adsorbed CH2CH2OH on Me-amd-precovered (2.5 nm⁻²) Ir(111), 1.61 nm² cell, Me-amd: N,N'-dimethylacetamidinate
functional: r2SCAN+rVV10//rev-vdW-DF2
remark: the same calculation in rev-vdW-DF2 missed its lab check on clean surfaces; the clean surface's cell may differ in width
change in adsorption energy from the clean surface (positive if weaker): 0.41 eV

Mo((CH3)3CN)2(N(CH3)2)2 adsorbed on Mo(110) precovered with 5.7 CH3 per nm², slab cell with a surface area of 1.75 nm²
functional: optB88-vdW//rev-vdW-DF2
remark: the same calculation in rev-vdW-DF2 missed its lab check on clean surfaces; it binds differently on the clean surface
change in adsorption energy from the clean surface (positive if weaker): 3.56 eV